formula & system & method & remark & result \\
\hline
bare θ-TaN(0001), ending in Ta & surface Ta atom (bonded to 3 N, and to Si and Cl of the adsorbate; level with the adsorbate-free surface's top heavy atom) beside reacted SiMe3Cl (split into C2H6Si (on Ta), CH3 (on Ta) and Cl (on Ta)), surface coverage 1.12 nm⁻² & r²SCAN ΔSCF on r²SCAN+rVV10 geometries & its lab check passed, but had no case like this; the surface is metastable, as it has a lower form; its calibration, in a metal, may not carry over; other products may be lower & Ta 4f7/2 core-level binding energy relative to E$_{F}$ (calibrated against one experimental peak) 22.67 eV \\
Zn-decorated (0001) Σ7 twist GB in HCP Ru & substitutional at Ru site, 2.26 solute atoms/nm² & DFT-r2SCAN & the solute changed the boundary's structure & nearest-neighbour Zn–Ru spacing (minimum) 2.68 Å; Bader charge of the Zn solute 0.29 e; grain boundary expansion relative to the clean boundary, measured along the boundary normal 0.02 Å \\
alpha-aluminium oxide & zinc substitutional on aluminum next to hydrogen at an interstitial site (Zn$_{Al}$–H$_{i}$), N↑ − N↓ equivalent to 0 μB at q = 0 and 1 μB at q = -1, higher-lying local minimum at q = -1 & HISS & one charge is never the lowest (negative U) & mass-weighted lattice relaxation ΔQ between the 0 and -1 charge states 2.69 amu^½ Å; max. atomic displacement, 0/-1 1.07 Å \\
AlHCl$_{2}$* on Al/Cu-terminated θ-CuAl$_{2}$(101) & - & optB88-vdW//rev-vdW-DF2 & the same calculation in rev-vdW-DF2 missed its lab check on binding energies & free energy of adsorption with harmonic vibrational contributions at 200 °C and 10 Pa -0.15 eV; free energy of adsorption with harmonic vibrational contributions at 300 °C and 10 Pa 0.11 eV; free energy of adsorption with harmonic vibrational contributions at 400 °C and 10 Pa 0.36 eV \\
amorphous In$_{2}$O$_{3}$ (a-In$_{2}$O$_{3}$) & O atom (bonded to 3 In; 2.88 Å from the defect) at an O vacancy (charge +2; the missing O was bonded to 4 In; nearest metals In at 2.2 Å, In at 2.6 Å, In at 2.7 Å, In at 2.8 Å and In at 3.6 Å) & HSE06 on r²SCAN geometries & such values missed their lab check; a learned potential made the glass; includes a lasting rearrangement of the glass & C_Q(¹⁷O) 6.00 MHz \\
fluorite cerium(IV) oxide & palladium at an interstitial site (Pd$_{i}$) & r²SCAN with HSE06 band edges & a lower state may be missing & zero-phonon line for hole capture in charge state +1 2.13 eV; lattice reorganization energy λ (h⁺ capture, initial q = +1) 0.83 eV; mean phonon energy E$_{ph}$ for capture of a hole by the +1 charge state 44 meV; Huang–Rhys factor S (lower bound, hole capture, q = +1) 18.6; classical activation energy for non-radiative capture of a hole by the defect with charge +1 0.51 eV; emission FWHM at 300 K for hole capture in charge state +1 0.54 eV \\
amorphous mixed oxide of indium, gallium and zinc in the atomic proportions 1:2:1 & O atom (bonded to 3 Ga; 3.28 Å from the defect) at an O vacancy holding one H (charge +1; as H on metal; the missing O was bonded to 2 Ga and 1 Zn; nearest metals Ga at 1.7 Å, Zn at 2.2 Å, Ga at 2.9 Å, Ga at 3.0 Å and Zn at 3.3 Å) & HSE06 on r²SCAN geometries & such values missed their lab check; a learned potential made the glass; includes a lasting rearrangement of the glass & C_Q(¹⁷O) 4.19 MHz \\
O vacancy near the interface of Al$_{2}$O$_{3}$ on SiO$_{2}$ on Si(001) & 1.4 Å into amorphous SiO$_{2}$ from interface 4, the lower (001) face of Si against SiO$_{2}$, site bonded to 2 Si & DFT-HSE06 & one site in one model; one charge is only metastable; includes a wider rearrangement of the stack; this method missed its lab check; includes rebonding & 1D configuration coordinate offset ΔQ, charge states +2/0 25.4 amu^½ Å \\